Computed values

Crystal	Symmetry	System	Theory	Result
CdHg4Zn3Te8	#8	gold substitutional on mercury (Au_Hg) (site 1 of 4), 1 in 12	r2SCAN	lattice parameter a 7.790 angstrom; cell length b 4.501 angstrom; lattice parameter c 29.79 angstrom; mean distance between the dopant and its 4 nearest neighbours 2.711 angstrom; relative variation of the volume per atom -0.832 %
La4Au2Ag3	#164	-	r2SCAN	lattice parameter a 5.156 angstrom; lattice parameter c 10.10 angstrom; crystal density 9.095 g/cc; mean nearest-neighbour (NN) spacing 3.068 angstrom; shortest interatomic distance 2.983 angstrom
CaAg2GeS4	I222	-	r2SCAN	lattice parameter a 6.832 angstrom; cell length b 7.145 angstrom; lattice parameter c 7.167 angstrom; crystal density 4.335 g/cc; mean nearest-neighbour (NN) spacing 2.376 angstrom; mean interatomic distance between silver and its 5 nearest neighbouring atoms 2.694 angstrom
NaLaHf2O6	#44	niobium substitutional on hafnium (Nb_Hf), 1 in 8	r2SCAN	lattice parameter a 5.769 angstrom; cell length b 8.005 angstrom; lattice parameter c 5.717 angstrom; mean distance between the dopant and its 6 nearest neighbours 2.049 angstrom; relative variation of the volume per atom -0.522 %
BaLa2Te4	#63	bismuth substitutional on tellurium (Bi_Te) (next to 2 Ba and 2 La), 1 in 16	HSE06	lattice parameter a 4.635 angstrom; cell length b 15.20 angstrom; lattice parameter c 15.90 angstrom; mean distance between the dopant and its 4 nearest neighbours 3.433 angstrom; relative variation of the volume per atom 0.640 %
Pt2Cu5Zn	#55	manganese substitutional on copper (Mn_Cu) (site 3 of 3), 1 in 20	PBEsol	lattice parameter a 5.235 angstrom; cell length b 10.47 angstrom; lattice parameter c 3.669 angstrom; mean distance between the dopant and its 12 nearest neighbours 2.621 angstrom; relative variation of the volume per atom 0.545 %
Ge5Si5C2	#1	phosphorus substitutional on silicon (P_Si) (site 5 of 5), 1 in 10	r2SCAN	lattice parameter a 3.869 angstrom; cell length b 6.281 angstrom; lattice parameter c 9.688 angstrom; mean distance between the dopant and its 3 nearest neighbours 2.041 angstrom; relative variation of the volume per atom 3.021 %
Sc2SeS	#194	-	r2SCAN	lattice parameter a 3.722 angstrom; lattice parameter c 12.61 angstrom
RuCo2AlC	#123	-	PBEsol	lattice parameter a 3.703 angstrom; lattice parameter c 3.956 angstrom
LaNi6Si4	#187	-	r2SCAN	lattice parameter a 6.616 angstrom; lattice parameter c 3.770 angstrom
Ag4Al5	#2	lithium substitutional on silver (Li_Ag) (site 1 of 2), 1 in 16	r2SCAN	lattice parameter a 4.949 angstrom; cell length b 5.008 angstrom; lattice parameter c 7.352 angstrom; mean distance between the dopant and its 12 nearest neighbours 2.831 angstrom; relative variation of the volume per atom -0.406 %
Sc3Ru2Ni	P4/mmm	-	r2SCAN	lattice parameter a 3.203 angstrom; lattice parameter c 9.390 angstrom